DFT results

With DFT (r2SCAN), we obtain for Cu1 Ni1 Rh2 in Pmm2 a local magnetic moment on Ni of 0.85 μB and a local magnetic moment on Cu of 0.10 μB. Calculations on Fe3 Ni1 Rh12 in P4/mmm with DFT (r2SCAN) yield a local magnetic moment on Ni of 1.01 μB.